Relaxed structures from a DFT study of B on Ga's site at the threading edge (a-type) dislocation in GaN (P63mc)

They can include metastable forms and reference structures, such as a clean host or a free molecule. Learned potentials proposed many of the starting structures, and made any amorphous part.

The defect in the dipole's cell (BGa339N340, charge +1, net moment 1 μB), relaxed in r2SCAN:
680
Lattice="27.1054 0 -0.0001 1.511 27.6512 -0.0001 0 0 10.3674" pbc="T T T"
Ga 16.192 1.608 0.002
Ga 19.521 1.553 0.001
Ga 12.827 1.76 0.003
Ga 9.432 1.941 0.001
Ga 17.882 4.292 -0.001
Ga 7.87 4.749 0.001
Ga 19.521 7.015 -0.001
Ga 16.334 7.076 -0.001
Ga 17.972 9.81 0.004
Ga 21.072 9.777 0.001
Ga 14.911 9.948 0.004
Ga 11.894 10.13 0.002
Ga 19.517 12.548 0.007
Ga 22.574 12.573 0
Ga 16.498 12.702 0.008
Ga 13.499 12.898 0.005
Ga 10.525 13.124 0.002
Ga 18.06 15.44 0.008
Ga 15.078 15.667 0.012
Ga 12.079 15.864 0.008
Ga 9.045 16.015 0.003
Ga 16.733 18.423 0.015
Ga 13.705 18.605 0.014
Ga 10.625 18.747 0.007
Ga 7.505 18.816 0.002
Ga 15.597 21.286 0.011
Ga 12.35 21.445 0.008
Ga 9.121 21.54 0.003
Ga 21.039 23.696 0.006
Ga 17.546 23.868 0.017
Ga 14.153 24.07 0.01
Ga 10.814 24.223 0.004
Ga 7.508 24.282 0
Ga 19.35 26.487 0.005
Ga 22.721 26.495 0.001
Ga 15.953 26.645 0.009
Ga 26.141 26.668 0
Ga 12.561 26.832 0.005
Ga 9.18 26.988 0.001
Ga 19.656 18.161 0.053
Ga 18.922 21.065 0.084
N 2.09 7.364 1.949
N 5.21 7.797 1.948
N 17.976 9.825 1.949
N 21.074 9.789 1.946
N 24.164 9.871 1.942
N 11.878 10.147 1.947
N 27.205 10.063 1.939
N 3.032 10.381 1.92
N 8.943 10.418 1.924
N 5.987 10.652 1.898
N 19.523 12.577 1.943
N 22.561 12.604 1.935
N 16.512 12.731 1.95
N 25.571 12.79 1.934
N 13.51 12.92 1.95
N 1.428 13.075 1.931
N 10.533 13.138 1.94
N 4.433 13.297 1.926
N 7.525 13.316 1.929
N 21.011 15.334 1.922
N 18.074 15.486 1.944
N 24.001 15.494 1.923
N 26.958 15.793 1.932
N 12.092 15.883 1.949
N 2.876 15.995 1.934
N 9.057 16.034 1.942
N 5.965 16.072 1.938
N 22.433 18.136 1.88
N 25.329 18.506 1.924
N 1.264 18.699 1.936
N 4.372 18.803 1.942
N 7.508 18.821 1.946
N 23.328 21.152 1.925
N 26.528 21.337 1.941
N 2.657 21.48 1.948
N 19.52 1.526 1.966
N 16.198 1.578 1.968
N 22.855 1.572 1.964
N 12.832 1.729 1.968
N 26.248 1.724 1.963
N 2.56 1.908 1.966
N 9.43 1.916 1.969
N 5.998 2.082 1.974
N 17.882 4.277 1.961
N 21.163 4.265 1.959
N 24.471 4.337 1.959
N 14.59 4.368 1.963
N 0.729 4.496 1.961
N 11.25 4.528 1.966
N 4.168 4.706 1.97
N 7.822 4.722 1.973
N 19.523 7.013 1.955
N 22.731 7.036 1.953
N 16.323 7.077 1.956
N 13.124 7.214 1.958
N 25.952 7.15 1.952
N 9.895 7.41 1.954
N 6.78 7.806 1.95
N 14.909 9.966 1.951
N 15.089 15.69 1.955
N 16.707 18.432 1.951
N 19.609 18.365 2.037
N 13.699 18.621 1.957
N 10.628 18.757 1.951
N 15.569 21.277 1.965
N 12.344 21.439 1.962
N 5.893 21.548 1.952
N 9.122 21.533 1.957
N 21.042 23.619 1.986
N 17.578 23.787 1.986
N 24.544 23.886 1.963
N 14.162 24.04 1.973
N 27.947 24.076 1.957
N 4.195 24.219 1.959
N 10.82 24.201 1.966
N 7.51 24.264 1.962
N 19.357 26.443 1.976
N 22.711 26.453 1.972
N 15.969 26.598 1.975
N 26.136 26.631 1.964
N 2.44 26.81 1.962
N 12.568 26.8 1.969
N 5.832 26.963 1.966
N 9.186 26.961 1.968
N 18.901 20.895 2.087
Ga 22.038 19.894 2.478
Ga 17.851 0.665 2.595
Ga 21.192 0.671 2.592
Ga 14.485 0.803 2.596
Ga 24.584 0.823 2.591
Ga 0.888 0.999 2.592
Ga 11.093 0.994 2.596
Ga 4.309 1.169 2.59
Ga 7.685 1.168 2.592
Ga 16.219 3.433 2.593
Ga 19.52 3.379 2.592
Ga 22.83 3.423 2.59
Ga 12.888 3.577 2.593
Ga 26.185 3.566 2.59
Ga 2.483 3.751 2.594
Ga 9.504 3.763 2.597
Ga 5.997 3.963 2.596
Ga 17.908 6.123 2.593
Ga 21.134 6.109 2.592
Ga 14.687 6.215 2.593
Ga 24.373 6.179 2.589
Ga 0.527 6.335 2.588
Ga 11.452 6.373 2.591
Ga 3.818 6.532 2.589
Ga 8.175 6.551 2.592
Ga 16.401 8.919 2.598
Ga 19.518 8.851 2.596
Ga 22.647 8.873 2.593
Ga 25.753 8.987 2.592
Ga 13.325 9.06 2.597
Ga 1.697 9.191 2.592
Ga 10.291 9.244 2.596
Ga 4.608 9.555 2.585
Ga 7.376 9.57 2.587
Ga 21.053 11.614 2.595
Ga 17.977 11.654 2.6
Ga 24.123 11.701 2.59
Ga 14.949 11.809 2.598
Ga 27.145 11.904 2.586
Ga 11.945 11.997 2.595
Ga 3.002 12.201 2.586
Ga 8.971 12.24 2.591
Ga 5.984 12.408 2.588
Ga 19.507 14.383 2.603
Ga 22.557 14.416 2.588
Ga 16.512 14.562 2.601
Ga 25.569 14.618 2.582
Ga 13.524 14.764 2.599
Ga 1.428 14.905 2.584
Ga 10.528 14.969 2.594
Ga 4.44 15.101 2.589
Ga 7.503 15.121 2.592
Ga 21.01 17.109 2.598
Ga 18.074 17.289 2.614
Ga 23.986 17.305 2.573
Ga 15.133 17.527 2.608
Ga 26.916 17.626 2.581
Ga 12.118 17.719 2.599
Ga 2.848 17.817 2.586
Ga 5.946 17.893 2.59
Ga 9.051 17.857 2.594
B 19.762 19.765 2.643
Ga 17.043 20.224 2.612
Ga 25.021 20.315 2.568
Ga 13.891 20.448 2.597
Ga 28.195 20.52 2.579
Ga 4.297 20.629 2.585
Ga 10.703 20.587 2.593
Ga 7.504 20.65 2.59
Ga 19.241 22.832 2.629
Ga 22.893 22.947 2.589
Ga 15.786 23.1 2.606
Ga 26.31 23.158 2.582
Ga 2.558 23.311 2.585
Ga 12.444 23.272 2.597
Ga 5.864 23.382 2.588
Ga 9.149 23.369 2.592
Ga 21.033 25.541 2.596
Ga 17.628 25.666 2.597
Ga 24.47 25.728 2.589
Ga 14.219 25.88 2.598
Ga 27.884 25.911 2.589
Ga 10.844 26.046 2.594
Ga 4.168 26.061 2.589
Ga 7.509 26.108 2.591
N 20.13 19.829 4.257
N 21.727 19.871 4.417
N 17.912 6.127 4.547
N 21.127 6.115 4.545
N 14.711 6.214 4.546
N 24.347 6.184 4.542
N 0.445 6.326 4.538
N 11.536 6.36 4.543
N 3.56 6.491 4.519
N 8.438 6.508 4.522
N 19.514 8.846 4.54
N 16.403 8.908 4.541
N 22.64 8.867 4.536
N 13.342 9.042 4.539
N 25.737 8.975 4.532
N 1.658 9.171 4.527
N 10.333 9.221 4.533
N 4.536 9.54 4.498
N 7.452 9.555 4.5
N 17.966 11.636 4.538
N 21.051 11.601 4.534
N 24.132 11.683 4.528
N 14.939 11.786 4.54
N 27.149 11.889 4.527
N 11.941 11.978 4.539
N 2.998 12.197 4.518
N 8.977 12.234 4.524
N 5.985 12.373 4.509
N 19.492 14.356 4.533
N 22.572 14.383 4.518
N 16.493 14.532 4.539
N 25.575 14.609 4.52
N 13.515 14.747 4.543
N 1.433 14.895 4.524
N 10.521 14.959 4.536
N 4.446 15.086 4.524
N 7.496 15.105 4.527
N 21.011 17.019 4.5
N 18.059 17.241 4.529
N 23.957 17.307 4.501
N 26.898 17.619 4.523
N 12.119 17.709 4.545
N 2.842 17.81 4.53
N 9.046 17.849 4.539
N 5.942 17.887 4.534
N 24.894 20.309 4.524
N 28.156 20.523 4.537
N 4.284 20.635 4.541
N 7.5 20.655 4.545
N 26.289 23.171 4.549
N 2.549 23.329 4.548
N 5.861 23.399 4.55
N 17.848 0.689 4.562
N 21.195 0.695 4.559
N 14.48 0.836 4.56
N 24.583 0.851 4.554
N 0.886 1.028 4.556
N 11.092 1.02 4.56
N 4.313 1.202 4.561
N 7.68 1.2 4.563
N 16.22 3.448 4.555
N 19.519 3.394 4.553
N 22.828 3.442 4.552
N 12.894 3.594 4.555
N 26.176 3.585 4.551
N 2.469 3.765 4.558
N 9.517 3.775 4.562
N 5.997 4.024 4.572
N 15.143 17.517 4.553
N 17.113 20.239 4.56
N 13.91 20.45 4.557
N 10.707 20.589 4.55
N 19.223 22.915 4.586
N 22.849 22.964 4.559
N 15.795 23.12 4.574
N 12.447 23.289 4.561
N 9.148 23.384 4.554
N 21.032 25.569 4.572
N 17.616 25.716 4.565
N 24.465 25.754 4.556
N 14.217 25.909 4.563
N 27.88 25.938 4.553
N 4.169 26.089 4.555
N 7.508 26.131 4.556
N 10.839 26.072 4.56
Ga 4.883 7.715 5.082
Ga 7.11 7.728 5.085
Ga 18.812 21.095 5.149
Ga 16.192 1.609 5.186
Ga 19.521 1.553 5.184
Ga 22.86 1.604 5.182
Ga 12.826 1.761 5.185
Ga 26.248 1.755 5.181
Ga 2.556 1.935 5.181
Ga 9.431 1.942 5.184
Ga 5.997 2.119 5.18
Ga 17.882 4.292 5.182
Ga 21.162 4.282 5.181
Ga 14.594 4.383 5.181
Ga 24.465 4.356 5.178
Ga 0.71 4.511 5.175
Ga 11.267 4.54 5.178
Ga 4.122 4.735 5.182
Ga 7.869 4.75 5.184
Ga 19.521 7.015 5.183
Ga 22.719 7.038 5.18
Ga 16.333 7.075 5.183
Ga 25.909 7.15 5.176
Ga 13.168 7.209 5.18
Ga 1.944 7.355 5.176
Ga 10.043 7.398 5.179
Ga 17.972 9.808 5.188
Ga 21.072 9.775 5.185
Ga 14.909 9.946 5.187
Ga 24.162 9.857 5.182
Ga 11.894 10.129 5.186
Ga 27.191 10.05 5.179
Ga 3.01 10.378 5.174
Ga 8.967 10.414 5.178
Ga 5.988 10.575 5.164
Ga 19.514 12.544 5.192
Ga 22.574 12.572 5.184
Ga 16.493 12.695 5.191
Ga 25.582 12.773 5.177
Ga 13.498 12.896 5.189
Ga 1.439 13.062 5.176
Ga 10.523 13.124 5.185
Ga 4.448 13.268 5.178
Ga 7.511 13.287 5.181
Ga 21.027 15.258 5.197
Ga 18.044 15.42 5.204
Ga 24.006 15.476 5.174
Ga 15.072 15.663 5.196
Ga 26.971 15.773 5.175
Ga 12.076 15.863 5.191
Ga 2.888 15.977 5.179
Ga 9.043 16.015 5.186
Ga 5.964 16.057 5.182
Ga 19.612 18.095 5.161
Ga 22.384 18.125 5.167
Ga 16.714 18.413 5.22
Ga 25.308 18.484 5.174
Ga 13.694 18.606 5.198
Ga 1.256 18.687 5.178
Ga 10.62 18.747 5.191
Ga 4.368 18.797 5.181
Ga 7.502 18.816 5.185
Ga 23.188 21.149 5.152
Ga 15.567 21.284 5.203
Ga 26.483 21.337 5.171
Ga 12.34 21.446 5.191
Ga 2.644 21.489 5.177
Ga 9.117 21.54 5.186
Ga 5.887 21.557 5.181
Ga 21.031 23.7 5.207
Ga 17.537 23.884 5.207
Ga 24.546 23.92 5.187
Ga 14.149 24.073 5.194
Ga 27.947 24.102 5.18
Ga 4.196 24.242 5.181
Ga 10.811 24.224 5.188
Ga 7.507 24.283 5.184
Ga 19.348 26.489 5.189
Ga 22.72 26.496 5.185
Ga 15.95 26.65 5.19
Ga 26.14 26.668 5.183
Ga 2.443 26.843 5.182
Ga 12.559 26.833 5.188
Ga 5.836 26.992 5.182
Ga 9.179 26.989 5.184
N 19.521 1.53 7.149
N 22.856 1.575 7.148
N 26.249 1.726 7.146
N 2.56 1.909 7.149
N 17.882 4.279 7.145
N 21.164 4.266 7.143
N 24.471 4.337 7.143
N 14.589 4.369 7.147
N 0.73 4.496 7.145
N 11.248 4.531 7.149
N 19.523 7.013 7.138
N 22.732 7.035 7.136
N 16.323 7.077 7.14
N 25.953 7.149 7.135
N 13.122 7.213 7.141
N 2.091 7.364 7.132
N 9.894 7.411 7.137
N 5.21 7.797 7.132
N 6.779 7.806 7.134
N 17.976 9.822 7.133
N 21.075 9.786 7.13
N 24.166 9.867 7.126
N 14.907 9.961 7.135
N 11.878 10.146 7.131
N 27.207 10.06 7.122
N 3.032 10.38 7.103
N 8.942 10.418 7.108
N 5.987 10.652 7.081
N 19.523 12.57 7.126
N 22.566 12.594 7.119
N 16.504 12.717 7.133
N 25.575 12.784 7.117
N 13.508 12.919 7.134
N 1.43 13.073 7.115
N 10.532 13.137 7.124
N 4.434 13.297 7.109
N 7.524 13.316 7.112
N 21.029 15.311 7.116
N 18.048 15.449 7.137
N 24.013 15.481 7.105
N 15.083 15.689 7.139
N 26.965 15.79 7.116
N 12.087 15.882 7.133
N 2.879 15.994 7.118
N 9.056 16.033 7.126
N 5.966 16.071 7.121
N 19.571 18.138 7.069
N 22.474 18.14 7.076
N 25.353 18.505 7.109
N 13.688 18.622 7.14
N 1.275 18.699 7.118
N 4.376 18.803 7.125
N 7.508 18.822 7.13
N 10.624 18.758 7.135
N 18.6 21.143 7.088
N 23.45 21.178 7.079
N 26.567 21.344 7.121
N 12.324 21.444 7.145
N 2.67 21.483 7.13
N 5.896 21.55 7.135
N 9.117 21.535 7.14
N 24.553 23.901 7.149
N 27.952 24.081 7.141
N 4.197 24.221 7.142
N 10.814 24.206 7.149
N 7.509 24.265 7.145
N 26.138 26.636 7.147
N 2.441 26.813 7.146
N 5.832 26.965 7.149
N 16.196 1.584 7.152
N 12.826 1.738 7.151
N 9.428 1.919 7.153
N 5.997 2.083 7.157
N 4.168 4.707 7.154
N 7.821 4.723 7.157
N 16.697 18.446 7.157
N 15.505 21.294 7.156
N 21.029 23.634 7.179
N 17.529 23.87 7.173
N 14.146 24.055 7.155
N 19.353 26.456 7.161
N 22.713 26.459 7.156
N 15.953 26.624 7.156
N 12.563 26.807 7.153
N 9.185 26.963 7.152
Ga 24.008 17.294 7.749
Ga 19.92 19.946 7.68
Ga 22.147 19.959 7.669
Ga 17.852 0.673 7.778
Ga 21.193 0.675 7.776
Ga 14.478 0.819 7.781
Ga 24.586 0.826 7.775
Ga 0.889 1.001 7.775
Ga 11.09 0.999 7.78
Ga 4.309 1.17 7.774
Ga 7.684 1.169 7.776
Ga 16.218 3.436 7.777
Ga 19.52 3.382 7.776
Ga 22.831 3.425 7.774
Ga 12.885 3.583 7.777
Ga 26.186 3.567 7.774
Ga 2.483 3.751 7.778
Ga 9.502 3.765 7.78
Ga 5.997 3.964 7.78
Ga 17.908 6.123 7.777
Ga 21.134 6.109 7.775
Ga 14.686 6.216 7.777
Ga 24.373 6.179 7.773
Ga 0.528 6.334 7.771
Ga 11.451 6.375 7.775
Ga 3.818 6.532 7.773
Ga 8.175 6.551 7.776
Ga 16.4 8.918 7.781
Ga 19.518 8.85 7.78
Ga 22.648 8.872 7.777
Ga 25.755 8.985 7.775
Ga 13.323 9.058 7.781
Ga 1.698 9.189 7.776
Ga 10.29 9.244 7.78
Ga 4.609 9.554 7.769
Ga 7.376 9.569 7.771
Ga 21.055 11.611 7.779
Ga 17.976 11.651 7.784
Ga 24.127 11.696 7.774
Ga 14.944 11.802 7.783
Ga 27.148 11.9 7.77
Ga 11.943 11.997 7.779
Ga 3.004 12.2 7.77
Ga 8.97 12.24 7.775
Ga 5.985 12.407 7.772
Ga 19.508 14.38 7.785
Ga 22.57 14.405 7.774
Ga 16.498 14.545 7.788
Ga 25.577 14.611 7.765
Ga 13.52 14.765 7.782
Ga 1.433 14.902 7.768
Ga 10.526 14.968 7.778
Ga 4.442 15.1 7.773
Ga 7.503 15.12 7.776
Ga 21.021 17.106 7.761
Ga 18.069 17.265 7.795
Ga 15.126 17.53 7.79
Ga 26.931 17.623 7.765
Ga 12.113 17.718 7.782
Ga 2.855 17.816 7.77
Ga 5.948 17.892 7.774
Ga 9.049 17.856 7.778
Ga 17 20.269 7.797
Ga 25.073 20.32 7.754
Ga 13.864 20.452 7.785
Ga 28.215 20.522 7.763
Ga 4.303 20.63 7.769
Ga 10.694 20.587 7.778
Ga 7.503 20.65 7.774
Ga 19.168 22.893 7.792
Ga 22.904 22.94 7.766
Ga 15.768 23.118 7.784
Ga 26.317 23.161 7.763
Ga 2.561 23.312 7.768
Ga 12.437 23.276 7.78
Ga 5.865 23.384 7.772
Ga 9.146 23.37 7.776
Ga 21.033 25.548 7.779
Ga 17.608 25.71 7.788
Ga 24.473 25.736 7.774
Ga 14.212 25.891 7.782
Ga 27.886 25.914 7.772
Ga 10.841 26.049 7.778
Ga 4.168 26.062 7.773
Ga 7.508 26.109 7.775
N 17.849 0.688 9.747
N 21.195 0.695 9.743
N 14.48 0.834 9.746
N 24.584 0.852 9.738
N 0.886 1.029 9.739
N 11.093 1.02 9.745
N 4.314 1.202 9.745
N 7.68 1.2 9.747
N 16.22 3.448 9.739
N 19.519 3.394 9.738
N 22.828 3.442 9.735
N 12.894 3.594 9.739
N 26.176 3.585 9.735
N 2.469 3.765 9.742
N 9.517 3.775 9.746
N 17.912 6.127 9.731
N 21.127 6.115 9.729
N 14.712 6.214 9.73
N 24.347 6.184 9.726
N 0.445 6.326 9.722
N 11.537 6.361 9.727
N 3.56 6.49 9.702
N 8.438 6.508 9.705
N 19.514 8.847 9.724
N 16.403 8.909 9.725
N 22.64 8.867 9.72
N 13.343 9.043 9.724
N 25.737 8.975 9.716
N 1.658 9.17 9.711
N 10.333 9.221 9.717
N 4.537 9.54 9.682
N 7.452 9.555 9.684
N 17.967 11.639 9.723
N 21.052 11.602 9.718
N 24.132 11.683 9.713
N 14.942 11.79 9.726
N 27.152 11.887 9.711
N 11.943 11.979 9.723
N 2.999 12.196 9.702
N 8.978 12.235 9.708
N 5.986 12.373 9.692
N 19.497 14.358 9.715
N 22.576 14.385 9.706
N 16.503 14.543 9.729
N 25.582 14.603 9.705
N 13.52 14.75 9.728
N 1.437 14.894 9.708
N 10.523 14.959 9.72
N 4.448 15.086 9.707
N 7.498 15.105 9.711
N 21.005 17.041 9.693
N 18.117 17.278 9.739
N 23.984 17.291 9.68
N 15.158 17.521 9.734
N 26.909 17.617 9.708
N 12.126 17.71 9.73
N 2.847 17.81 9.714
N 9.05 17.849 9.723
N 5.945 17.887 9.718
N 20.273 19.868 9.711
N 21.828 19.873 9.715
N 24.918 20.313 9.716
N 13.926 20.449 9.747
N 28.165 20.524 9.723
N 4.287 20.636 9.726
N 10.713 20.589 9.736
N 7.503 20.655 9.73
N 22.861 22.96 9.737
N 26.293 23.172 9.732
N 2.552 23.33 9.732
N 12.449 23.288 9.745
N 5.862 23.399 9.734
N 9.149 23.383 9.738
N 24.466 25.756 9.742
N 14.218 25.908 9.748
N 27.881 25.939 9.737
N 4.17 26.089 9.739
N 7.508 26.13 9.74
N 10.84 26.071 9.744
N 5.997 4.024 9.756
N 17.181 20.26 9.772
N 19.224 22.889 9.787
N 15.797 23.122 9.754
N 21.034 25.569 9.756
N 17.618 25.713 9.758
Ga 4.884 7.715 10.266
Ga 7.11 7.728 10.269
Ga 5.989 10.575 10.348
Ga 22.419 18.111 10.331
Ga 23.205 21.146 10.348
Ga 22.86 1.604 10.366
Ga 26.248 1.756 10.365
Ga 2.556 1.935 10.365
Ga 5.998 2.119 10.364
Ga 21.162 4.282 10.365
Ga 14.594 4.383 10.365
Ga 24.465 4.356 10.362
Ga 0.71 4.511 10.359
Ga 11.268 4.54 10.362
Ga 4.122 4.735 10.366
Ga 22.718 7.038 10.364
Ga 25.909 7.15 10.36
Ga 13.168 7.21 10.364
Ga 1.945 7.354 10.36
Ga 10.044 7.398 10.363
Ga 24.162 9.856 10.366
Ga 27.192 10.049 10.363
Ga 3.01 10.378 10.358
Ga 8.967 10.415 10.362
Ga 25.585 12.77 10.362
Ga 1.44 13.061 10.36
Ga 4.449 13.268 10.362
Ga 7.512 13.287 10.365
Ga 21.03 15.272 10.366
Ga 24.016 15.47 10.358
Ga 26.975 15.772 10.359
Ga 2.89 15.977 10.363
Ga 5.965 16.057 10.366
Ga 25.32 18.484 10.354
Ga 1.263 18.687 10.362
Ga 4.372 18.797 10.365
Ga 26.492 21.339 10.355
Ga 2.648 21.49 10.362
Ga 5.89 21.557 10.366
Ga 24.547 23.919 10.364
Ga 27.948 24.103 10.363
Ga 4.197 24.243 10.365
Ga 2.443 26.843 10.366
Ga 5.837 26.992 10.366
